First-principles data

HSE06 predicts that the Na_Nb defect in L12 NbRh₃ (Na doping level: 25%) has a N(E) within ~0.4 eV of EF of 0.568 states/eV per atom.
PBEsol predicts that a neutral W vacancy (site 1 of 2) in TaNbW2Co12 (P3m1) (48-atom cell) has a N(E) within ~0.4 eV of EF of 1.084 states/eV per atom, a spin polarisation of the electronic states near the Fermi level of -10.99 %, a total magnetic moment per cell of 11.1 Bohr magnetons and a highest spin magnetic moment among all atomic sites of 0.992 Bohr magnetons.
AM05 gives the S_N defect (next to 3 Ta and 3 Ti) in Al₂N₂TaTi₃ (P3m1) (1 out of 8) a N(E) within ~0.4 eV of EF of 0.472 states/eV per atom.
r2SCAN+SOC gives BaGa₆Pd (P4/mmm) a N(E) within ~0.4 eV of EF of 0.297 states/eV per atom.
HSE06 predicts that W2RuCuAl4 (Pmm2) has a N(E) within ~0.4 eV of EF of 0.362 states/eV per atom.
HSE06 gives the Zr_Sr defect (site 1 of 2) in CuGaSr₂ (R3m) (1 out of 14) a N(E) within ~0.4 eV of EF of 0.646 states/eV per atom.
BEEF-vdW gives a neutral Ge vacancy (site 3 of 3) in La2Rh3ZnGe4 (P-4m2) (30-atom cell) a N(E) within ~0.4 eV of EF of 0.626 states/eV per atom.
PBEsol gives AsB₃NP (Cm) a N(E) within ~0.4 eV of EF of 0.085 states/eV per atom.
SCAN gives ZrTiPd (P4/nmm) a N(E) within ~0.4 eV of EF of 0.771 states/eV per atom.
rMS-RPBEl gives Co3Ni3Si4 (Pmm2) a N(E) within ~0.4 eV of EF of 0.570 states/eV per atom, a spin polarisation of the electronic states near the Fermi level of -16.53 % and a highest spin magnetic moment among all atomic sites of 1.084 Bohr magnetons.
r²SCAN gives CCo₂RuSc (P4/mmm) a N(E) within ~0.4 eV of EF of 0.411 states/eV per atom, a spin polarisation of the electronic states near the Fermi level of -15.64 %, an isotropic shear modulus μ (Hill approximation) of 104.1 GPa, an E_VRH of 266.5 GPa, a C11 of 308.6 GPa and a C12 of 156.4 GPa.
optPBE-vdW gives the Vac_Pt⁰ defect in In₅Pt (I4/mcm) (24-atom supercell) a N(E) within ~0.4 eV of EF of 0.363 states/eV per atom.
HSE06 predicts that the Au_Pt defect (site 2 of 3) in GePt₅Sc₂ (Pbam) (Au doping level: 10%) has a N(E) within ~0.4 eV of EF of 0.316 states/eV per atom.
r²SCAN gives the P_Si defect (site 1 of 4) in C₆Si₄TaTi (P3m1) (1 out of 16) a N(E) within ~0.4 eV of EF of 0.164 states/eV per atom.
HSE06+D3(BJ) predicts that ordered TaWS₃.₅Se₀.₅ (Cm) has a N(E) within ~0.4 eV of EF of 0.155 states/eV per atom.
r²SCAN predicts that the As_N defect (next to 3 Nb and 3 V) in N₅Nb₃V₂ (P-6m2) (1 out of 20) has a N(E) within ~0.4 eV of EF of 0.193 states/eV per atom.